DFT results

| Crystal | Case | Functional | Length of the newly formed Si-Ge bond in the product [Å] |
|---|---|---|---|
| H/Si(001)-(2×1) | reaction Si(SiH3)4(g) + H* → Si(SiH3)3* + SiH4(g) (exchange with a surface group; the two bonds swap partners) at a surface Ge atom next to Ge, surface cell area 2.36 nm² | r²SCAN+rVV10 | 2.40 |